[PBEsol0] Hg3S2Te (C2), P1 order with 13% unlike pairs (remark: doubtful: it includes the strain energy of another functional's geometry): E − E(C2 order, 27% unlike pairs) = -3.660 meV per atom